Simulation summary

Within r2SCAN meta-GGA, FeY2Ge4 (P21, No. 4) is found to have a magnetization M of 0.00 μB/atom.
A neutral missing Sb atom (V_Sb) in ScSbS3 (P21/m, No. 11) was studied in r2SCAN+rVV10, where its change in net magnetic moment per vacancy equals 0.00 Bohr magnetons.
W3AlO8 (P-1, No. 2) was studied in r2SCAN+U, where its rigidity modulus equals 105 GPa and its modulus of elasticity equals 273 GPa.
Within r2SCAN meta-GGA, the (100) surface of Sc2BiTe (Pbcm) is found to have a workfunction of 3.44 eV.
Within RPBE, the (1 1 0) surface plane of TlSe-type In0.5Ga0.5Se (remark: relaxed again to a volume 10% larger than its try's) is found to have an E_ads(S) from RPBE of 0.87 eV and a RPBE adsorption energy of H relative to that of S of 0.41 eV.
Within r2SCAN+rVV10, CdAsO2Cl (P21/m) is found to have an average volume per atom of 16.6 Å³ per atom.
The (0 1 0) surface plane of TiZnK2O4 (Pca21, No. 29) was studied in r2SCAN meta-GGA, where its surface energy γ equals 0.66 J/m2.
The (11-23) surface plane of Zr3O2 (R-3c, No. 167) was studied in r2SCAN meta-GGA, where its workfunction equals 3.40 eV.
The (100) surface of BaMg4Pd2 (P42/mnm) was studied in RPBE, where its E_ads(H) from RPBE equals -0.14 eV, its CO adsorption energy (RPBE) equals -0.659 eV and its E_ads(H) − E_ads(CO) (RPBE) equals 0.52 eV.
Within HSE06 hybrid DFT, Ta7Ag4SbF48 (P1, No. 1) is found to have a bandgap calculated with spin–orbit coupling (SOC) of 3.10 eV.
Cu2PtSc (I4/mmm, No. 139) was studied in r2SCAN meta-GGA, where its average volume per atom equals 14.4 Å³ per atom.
Within r2SCAN meta-GGA, the (1 1 2) surface plane of ordered In0.5Al0.5P (P-4m2, No. 115) is found to have a valence band maximum below the vacuum level of 5.71 eV.
Within r2SCAN+rVV10, the (1 0 0) surface plane of tetragonal W5Si3 is found to have a surface energy γ of 2.83 J/m2.
Within HSEsol, Lu12Y11AgO24(O2)12 (Cm) is found to have a ρ of 7.49 g/cm3 and an energy relative to competing phases of 42 meV atom⁻¹.
A neutral missing Cu atom (V_Cu) in CuPd2Zr (I4/mmm, No. 139) (Cu-rich) was studied in r2SCAN meta-GGA, where its formation energy E_f equals 1.15 eV.
The (012) surface of FeCo3B4 (Pm) was studied in the study of adsorption in BEEF-vdW (on RPBE's structures), where its BEEF-vdW ensemble uncertainty in the O adsorption energy equals 0.22 eV.
SnMgRb2Te4 (I-42m, No. 121) was studied in HSE06 hybrid DFT, where its computed minimum vertical gap between the valence and conduction bands equals 1.99 eV and its bandgap calculated with spin–orbit coupling (SOC) equals 1.57 eV.
The (2-1-13) surface plane of NbSn2AsP6O24 (R3, No. 146) was studied in r2SCAN meta-GGA (remark: may be polar), where its surface energy γ equals 1.29 J/m2.
WSeS (P-3m1) was studied in optB88-vdW, where its ρ equals 8.25 g/cm3 and its energy relative to competing phases equals 11 meV atom⁻¹.
Within HSE06 hybrid DFT, Mo6Y35LuO72 (P1, No. 1) is found to have a computed band-gap energy of 3.64 eV.
Within an optimally tuned hybrid with spin-orbit coupling, Rb2Ti4O9 (C2/m) is found to have a computed band-gap energy of 5.50 eV.
Tl4Sb (P4/mcc, No. 124) was studied in r2SCAN+rVV10, where its magnetization M equals 0.00 μB/atom.
Within r2SCAN meta-GGA, tetragonal KN3 is found to have a magnetization M of 0.00 μB/atom.
ordered Cd0.25Zn0.75S (P-43m, No. 215) was studied in r2SCAN meta-GGA, where its ρ equals 4.34 g/cm3, its energy relative to competing phases equals 18 meV atom⁻¹ and its cohesive energy per atom equals 3.07 eV per atom.
Within r2SCAN+U with independent particles and r2SCAN+U's gap, at long wavelengths, ordered Ca3Fe2Zr1.75Ti0.25SiO12 (P-1, No. 2) (gap: own, wavelength: 589, thickness: 500) is found to have a n(0) (IPA) of 2.02 and a static birefringence Δn (IPA) of 0.015.
Within HSE06 hybrid DFT, LaWN3 (R3c) (remark: without LO-TO splitting) is found to have a highest Γ-point phonon frequency of 1014 cm^-1.
Within r2SCAN, harmonic, MgInF5 (C2/c) is found to have a lowest optical phonon frequency ω_opt(Γ) in r2SCAN (< 0 if imaginary) of 53 cm^-1, a highest zone-centre mode frequency from r²SCAN, neglecting LO–TO splitting of 595 cm^-1, a DFT (r2SCAN) frequency of the lowest-lying period-doubling lattice mode (imaginary taken as negative) of 42 cm^-1, a largest-magnitude imaginary frequency in the r2SCAN phonon spectrum (shown as negative, 0 if none) of 0 cm^-1, an ω_max (r2SCAN) of 680 cm^-1 and a mean phonon wavenumber at the r²SCAN level of 286 cm^-1.
Within r2SCAN+rVV10, V4AlTe8 (C2/m, No. 12) is found to have a formation energy from the elements of -0.52 eV per atom.
Within RPBE, the (010) surface of NiGeSb (P21/c) (no spin) is found to have a surface energy γ of 0.62 J/m2.
Within DD-r2SCANH with spin-orbit coupling, ZrCuCsS3 (Cmcm, No. 63) is found to have an Eg^dir − Eg (DD-r2SCANH) of 0.00 eV.
AgLaCa2F8 (I4/mmm, No. 139) was studied in HSE06 hybrid DFT, where its computed band-gap energy equals 5.56 eV.
Within r2SCAN+rVV10, CrTe5 (P2/m) is found to have a computed band-gap energy of 0.00 eV.